Calculated properties

According to HSE06@PBE, GaBN₂ in P3m1 has a computed smallest valence-to-conduction band gap at the same k-point of 4.812 eV.
At the HSEsol level, the (112̄0) face of Pb₂STe in R3̄m (4.4 Å thin film) shows a computed smallest valence-to-conduction band gap at the same k-point of 2.244 eV.
According to DFT (LDA), ilmenite-type magnesium metastannate has a computed smallest valence-to-conduction band gap at the same k-point of 3.095 eV.
At the DFT-PBEsol level, the (112̄0) face of Al₂PAs in R3m (9.9 Å thin film) shows a computed smallest valence-to-conduction band gap at the same k-point of 1.085 eV.